Ga₃BN₂As₂ [P1, #1] was studied in WC (remark: doubtful: the average over energy may be far from the value at the Fermi level itself, and can even change the other way), where its near-Fermi-level density of states (DOS, window half-width ≈ 0.4 eV) equals 0.062 states/eV per atom.